Formula & Symmetry & Case & Method & Remark & Substitution energy [eV] \\
\hline
Sn2TiO4 & P42/mbc & Na substituting for Sn, 1 in 8 & DFT-LDA & doubtful: it includes the strain energy of another functional's geometry & -0.37 \\
Y$_{2}$Ir$_{4}$NiGa$_{3}$ & C222, orthorhombic & $\mathrm{Au_{Ir}}$ (site 1 of 3), on 1 of 12 sublattice sites & r²SCAN & - & 0.12 \\
Bi$_{3}$InSe$_{6}$ & Cmc2$_{1}$, orthorhombic & $\mathrm{Sn_{In}}$, on 1 of 4 sublattice sites & r2SCAN+D3(BJ)-ATM & - & 1.12 \\
NbAu & Cmme, orthorhombic & $\mathrm{Mo_{Nb}}$, on 1 of 16 sublattice sites & PET-OMat-S (machine-learned potential) & - & 0.40 \\
Au$_{4}$AgCu$_{2}$Sn$_{5}$ & P3m1, trigonal & $\mathrm{Pt_{Au}}$ (site 2 of 4), on 1 of 12 sublattice sites & PET-OMat-S (machine-learned potential) & - & -0.64 \\
Mg$_{3}$Co$_{4}$Si$_{4}$ & I$\bar{4}$3m, cubic & $\mathrm{Zn_{Mg}}$, on 1 of 12 sublattice sites & HSE & - & 0.64 \\
La$_{2}$Sn$_{2}$O$_{7}$ & Fd$\bar{3}$m, cubic & $\mathrm{Fe_{Sn}}$, on 1 of 8 sublattice sites & HSE & - & 2.26 \\
ZrAu$_{2}$Ga & Fm$\bar{3}$m, cubic & $\mathrm{Cu_{Au}}$, on 1 of 16 sublattice sites & PET-OMat-S (machine-learned potential) & - & 0.54 \\